optB86b-vdW run on Tl3AsS3 (R3m), Si substituting for As, 1 in 4 (remark: doubtful: it includes the strain energy of another functional's geometry) finished: substitution energy = -0.18 eV
PBE run on K6SO5 (P31m) finished: formation energy = -1.04 eV per atom